Simulation summary

Crystal; System; Theory; Remark; Slab kinetic energy at 66 fs [eV]
clean W(100); one impact of a neutral 25 eV He atom, incident along the normal, on a line that passes 0.19 Å from W 1.5 Å below the top and 0.21 Å from W 4.7 Å below the top, slab at 0 K, depths below the host's highest atom, negative above it; r2SCAN molecular dynamics; one trajectory, not a mean; 0.37